Ti3BO (Cmcm) was studied in DFT-r2SCAN, where its mean atomic volume equals 11.6 Å³/atom. niobium monofluoride (C2/m) was studied in r²SCAN+rVV10, where its magnetic moment per atom equals 0.00 μB/atom. Within r²SCAN+rVV10, Nb2ZrO7 (P2/c) is found to have a ΔH_f of -3.14 eV/atom. Within DFT-r2SCAN, RuSi2 (P4/mmm) is found to have a magnetic moment per atom of 0.00 μB/atom.